Simulation summary

Q: What does PW6B95-D3(BJ)//ωB97X-D3(BJ) give for the ligand-exchange pathway from HfF4 + Al(C2H5)3 to Hf(C2H5)F3 + Al(C2H5)2F in the gas phase (remark: not checked against measurements)?
A: The H(products) − H(reactants) at 298 K is 9.9 kJ mol⁻¹.

Q: What does ωB97M(2)//PBE0-D3(BJ) give for the gas-phase reaction Ga(iPr)3 + HF → Ga(iPr)2F + C3H8?
A: The molar enthalpy of reaction, Δ_rH_m, at 298 K is -135.3 kJ mol⁻¹.

Q: What does RPBE//PBE0-D3(BJ) give for the gas-phase reaction CH3N(CH3)CH2CHCH2 → N(CH3)2 + CH2CHCH2 (remark: not checked against measurements)?
A: The 298 K enthalpy of reaction is 203.2 kJ mol⁻¹.

Q: What does CCSD(T)//PBE0-D3(BJ) give for the gas-phase reaction GeH3(vinyl) → GeH4 + C2H2 (remark: not checked against measurements)?
A: The molar enthalpy of reaction, Δ_rH_m, at 298 K is 154.0 kJ mol⁻¹.

Q: What does ωB97M-V//ωB97X-D3(BJ) give for the abstraction reaction AlCl3 + CH3 → AlCl2 + CH3Cl in the gas phase?
A: The H(products) − H(reactants) at 298 K is 134.4 kJ mol⁻¹, the reaction Gibbs free energy (T = 100 °C, p = 1 bar) is 128.8 kJ mol⁻¹, the reaction Gibbs free energy (T = 200 °C, p = 1 bar) is 127.8 kJ mol⁻¹, the reaction Gibbs free energy (T = 300 °C, p = 1 bar) is 127.0 kJ mol⁻¹ and the reaction Gibbs free energy (T = 400 °C, p = 1 bar) is 126.5 kJ mol⁻¹.

Q: What does r²SCAN-D4//ωB97X-D3(BJ) give for the vapor-phase ligand redistribution HfCl4 + Al(N(CH3)2)3 → Hf(N(CH3)2)Cl3 + Al(N(CH3)2)2Cl (remark: not checked against measurements)?
A: The H(products) − H(reactants) at 298 K is -18.4 kJ mol⁻¹.

Q: What does rev-vdW-DF2//PBE0-D3(BJ) give for the gas-phase reaction ScCp3 → ScCp2 + Cp (remark: not checked against measurements)?
A: The 298 K enthalpy of reaction is 293.9 kJ mol⁻¹.

Q: What does PW6B95-D3(BJ)//ωB97X-D3(BJ) give for the ligand-exchange pathway from CrO2Cl2 + AlH3 to CrH(O)2Cl + AlH2Cl in the gas phase (remark: not checked against measurements; a species has a lower, rearranged form)?
A: The H(products) − H(reactants) at 298 K is -74.0 kJ mol⁻¹.

Task: estimate the RPBE//PBE0-D3(BJ) result for the gas-phase reaction Ni(CH2CHCH2)Cp → Ni(CH2CHCH2) + Cp (remark: not checked against measurements).
Answer: 298 K enthalpy of reaction 340.4 kJ mol⁻¹

Task: estimate the r²SCAN+rVV10//PBE0-D3(BJ) result for the gas-phase reaction CH3NCHC(CH2)OH → CH2C(OH)CHN + CH3.
Answer: 298 K enthalpy of reaction 308.6 kJ mol⁻¹

Task: estimate the ωB97M-V//PBE0-D3(BJ) result for the gas-phase reaction MoOBr4 + SiH4 → Mo(O)HBr3 + SiH3Br (remark: not checked against measurements).
Answer: molar enthalpy of reaction, Δ_rH_m, at 298 K -46.3 kJ mol⁻¹, reaction Gibbs free energy at 298 K and 1 bar -55 kJ mol⁻¹, reaction Gibbs free energy at 500 K and 1 bar -62 kJ mol⁻¹ and reaction Gibbs free energy at 700 K and 1 bar -68 kJ mol⁻¹

Q: What does ωB97M(2)//PBE0-D3(BJ) give for the gas-phase reaction AsH2(NHMe) → AsH + MeNH2 (remark: not checked against measurements)?
A: The molar enthalpy of reaction, Δ_rH_m, at 298 K is 130.3 kJ mol⁻¹.

Task: estimate the CCSD(T)//ωB97X-D3(BJ) result for the gas-phase oxidative addition RhCp(CO) + SiH4 → RhH(SiH3)Cp(CO) (remark: the same calculation in ωB97M-V missed its lab check on transition metals' reaction enthalpies).
Answer: H(products) − H(reactants) at 298 K -211.6 kJ mol⁻¹

Q: What does PBE0-D3(BJ) give for the gas-phase reaction Al(vinyl)Cl2 → AlHCl2 + C2H2 (remark: not checked against measurements)?
A: The molar enthalpy of reaction, Δ_rH_m, at 298 K is 208.4 kJ mol⁻¹ and the reaction entropy at a temperature of 298 K and a pressure of 1 bar is 135 J/(mol K).

Q: What does CCSD(T)//PBE0-D3(BJ) give for the gas-phase reaction Mg(NiPr2)2 → MgH(NiPr2) + iPrN=CMe2 (remark: not checked against measurements)?
A: The molar enthalpy of reaction, Δ_rH_m, at 298 K is 135.0 kJ mol⁻¹.

Task: estimate the r²SCAN-D4//ωB97X-D3(BJ) result for the gas-phase reaction WF6 + SiH3OSiOSiH3 → W(SiF(OSiH3)2)F5 (second reactant: a molecular model of a twofold Si, which is a silylene; surface modeled: silica) (remark: not checked against measurements).
Answer: H(products) − H(reactants) at 298 K -138.2 kJ mol⁻¹

Q: What does r²SCAN-D4//ωB97X-D3(BJ) give for the ligand-exchange pathway from AlH(CH3)2 + Al(C2H5)3 to AlH(C2H5)(CH3) + Al(C2H5)2(CH3) in the gas phase (remark: not checked against measurements)?
A: The H(products) − H(reactants) at 298 K is -0.2 kJ mol⁻¹.

Task: estimate the r²SCAN-D4//ωB97X-D3(BJ) result for the gas-phase oxidative addition RhCp(CO) + SiH2Cl2 → Rh(SiH2Cl)CpCl(CO) (remark: the same calculation in ωB97M-V missed its lab check on transition metals' reaction enthalpies).
Answer: H(products) − H(reactants) at 298 K -160.8 kJ mol⁻¹

Task: estimate the CCSD(T)//PBE0-D3(BJ) result for the gas-phase reaction SiH2(NEt2)2 + H2O → SiH(NEt2)2(OH) + H2.
Answer: molar enthalpy of reaction, Δ_rH_m, at 298 K -103.6 kJ mol⁻¹

Task: estimate the CCSD(T)//ωB97X-D3(BJ) result for the gas-phase reaction HF + Si(OSiH3)3 → H + SiF(OSiH3)3 (second reactant: a molecular model of an E′ centre, which is a threefold Si with an unpaired electron; surface modeled: silica) (remark: not checked against measurements).
Answer: H(products) − H(reactants) at 298 K -123.1 kJ mol⁻¹

Task: estimate the CCSD(T)//ωB97X-D3(BJ) result for the ligand-exchange pathway from TaI5 + SiH2Cl2 to TaClI4 + SiH2ClI in the gas phase (remark: not checked against measurements).
Answer: H(products) − H(reactants) at 298 K 6.9 kJ mol⁻¹

Task: estimate the PBE0-D3(BJ) result for the gas-phase reaction CH3CHCO → CH3CH + CO (remark: not checked against measurements).
Answer: 298 K enthalpy of reaction 328.7 kJ mol⁻¹ and entropy change on reaction at a temperature of 298 K and a pressure of 1 bar 162 J/(mol K)

Task: estimate the ωB97M-V//PBE0-D3(BJ) result for the gas-phase reaction GaH2(OtBu) → GaH + tBuOH (remark: not checked against measurements).
Answer: molar enthalpy of reaction, Δ_rH_m, at 298 K 119.5 kJ mol⁻¹, reaction Gibbs free energy at 298 K and 1 bar 76 kJ mol⁻¹, reaction Gibbs free energy at 500 K and 1 bar 47 kJ mol⁻¹ and reaction Gibbs free energy at 700 K and 1 bar 17 kJ mol⁻¹

Q: What does PBE0-D3(BJ)//ωB97X-D3(BJ) give for the gas-phase abstraction ScCl3 + SiH3 → ScCl2 + SiH3Cl (remark: the same calculation in ωB97M-V missed its lab check on transition metals' reaction enthalpies)?
A: The H(products) − H(reactants) at 298 K is 51.1 kJ mol⁻¹.

Q: What does r²SCAN-D4//PBE0-D3(BJ) give for the gas-phase reaction AlCpCl2 → AlCl2 + Cp (remark: not checked against measurements)?
A: The 298 K enthalpy of reaction is 319.6 kJ mol⁻¹.

Q: What does r²SCAN-D4//ωB97X-D3(BJ) give for the gas-phase abstraction BBr3 + SiH3 → BBr2 + SiH3Br?
A: The H(products) − H(reactants) at 298 K is 24.8 kJ mol⁻¹.

Task: estimate the ωB97M-V//ωB97X-D3(BJ) result for the gas-phase reaction MoO2Br2 + Si(OH)(CH3)(OSiH3)2 → MoO2(OSi(CH3)(OSiH3)2)Br + HBr (second reactant: a molecular model of a silanol beside a methyl; surface modeled: a low-k organosilicate) (remark: not checked against measurements).
Answer: H(products) − H(reactants) at 298 K -6.1 kJ mol⁻¹, reaction Gibbs free energy (T = 100 °C, p = 1 bar) 15.0 kJ mol⁻¹, reaction Gibbs free energy (T = 200 °C, p = 1 bar) 20.9 kJ mol⁻¹, reaction Gibbs free energy (T = 300 °C, p = 1 bar) 26.7 kJ mol⁻¹ and reaction Gibbs free energy (T = 400 °C, p = 1 bar) 32.5 kJ mol⁻¹

Q: What does ωB97M-V//ωB97X-D3(BJ) give for the reaction of RhCl(PF3)2 with HI to form RhI(PF3)2 and HCl in the gas phase (remark: this method missed its lab check on transition metals' reaction enthalpies)?
A: The H(products) − H(reactants) at 298 K is -32.2 kJ mol⁻¹, the reaction Gibbs free energy (T = 100 °C, p = 1 bar) is -29.4 kJ mol⁻¹, the reaction Gibbs free energy (T = 200 °C, p = 1 bar) is -28.5 kJ mol⁻¹, the reaction Gibbs free energy (T = 300 °C, p = 1 bar) is -27.7 kJ mol⁻¹ and the reaction Gibbs free energy (T = 400 °C, p = 1 bar) is -26.8 kJ mol⁻¹.

Task: estimate the ωB97M-V//PBE0-D3(BJ) result for the gas-phase reaction Ge(hmds)2 + HF → GeF(hmds) + SiMe3(NHSiMe3) (hmds: bis(trimethylsilyl)amido) (remark: not checked against measurements).
Answer: molar enthalpy of reaction, Δ_rH_m, at 298 K -86.9 kJ mol⁻¹, reaction Gibbs free energy at 298 K and 1 bar -113 kJ mol⁻¹, reaction Gibbs free energy at 500 K and 1 bar -132 kJ mol⁻¹ and reaction Gibbs free energy at 700 K and 1 bar -149 kJ mol⁻¹

Task: estimate the ωB97M(2)//PBE0-D3(BJ) result for the gas-phase reaction In(OtBu)3 + NH3 → In(NH2)(OtBu)2 + tBuOH (remark: not checked against measurements).
Answer: molar enthalpy of reaction, Δ_rH_m, at 298 K 30.5 kJ mol⁻¹

Task: estimate the r²SCAN-D4//ωB97X-D3(BJ) result for the gas-phase silylation Ru(acac)2(CO)2 + SiH4 → Ru(SiH3)(acac)(CO)2 + Hacac (Hacac: acetylacetone (enol), acac: acetylacetonate) (remark: not checked against measurements).
Answer: H(products) − H(reactants) at 298 K 14.9 kJ mol⁻¹

Task: estimate the ωB97M-V//ωB97X-D3(BJ) result for the gas-phase protolysis WOCl4 + (CH3)2NNH2 → WO(CH3N(CH3)NH)Cl3 + HCl (remark: this method missed its lab check on transition metals' reaction enthalpies).
Answer: H(products) − H(reactants) at 298 K -46.2 kJ mol⁻¹, reaction Gibbs free energy (T = 100 °C, p = 1 bar) -32.3 kJ mol⁻¹, reaction Gibbs free energy (T = 200 °C, p = 1 bar) -28.6 kJ mol⁻¹, reaction Gibbs free energy (T = 300 °C, p = 1 bar) -25.1 kJ mol⁻¹ and reaction Gibbs free energy (T = 400 °C, p = 1 bar) -21.7 kJ mol⁻¹